ωB97X-D3(BJ) predicts that the abstraction SiH(CH$_3$)$_3$(g) + F(g) → Si(CH$_3$)$_3$(g) + HF(g) has a length of the newly formed F–H bond in the second product of 0.93 Å, a Mayer bond order of the new F-H bond in the second product of 0.97 and a Hirshfeld charge at the F center of the second product of -0.22 e.
r2SCAN predicts that the F-H pair (F off-centre on a vacant Mo site and interstitial H) in Mo (space group Im-3m) (108-site supercell) has a d(F–H) in the lowest-energy structure found of 2.37 Å.
ωB97X-D3(BJ) predicts that the entrance-channel complex of the gas-phase RhCl(CO)$_2$ + HF → RhHClF(CO)$_2$ oxidative addition (singlet state) has a length of the F–H bond that is cleaved in the reaction of 0.98 Å, a fluorine-hydrogen bond order from Mayer analysis for the bond that the reaction breaks of 0.79, a Rh-F internuclear distance for the bond formed in going from reactants to products of 2.20 Å, a Mayer bond index of the Rh-F bond that the reaction creates of 0.25, a Rh-H internuclear distance for the bond formed in going from reactants to products of 2.33 Å and a Mayer bond index of the Rh-H bond that the reaction creates of 0.00.
ωB97X-D3(BJ) predicts that the gas-phase oxidative addition Ru(PhEt) + HF → RuH(PhEt)F (PhEt: ethylbenzene) has an internuclear distance of the reacting F–H bond in the second reactant of 0.93 Å, a Mayer bond order (MBO) of the reactive F–H bond in the second reactant of 0.97 and a Hirshfeld partial charge on the F atom of the second reactant of -0.22 e.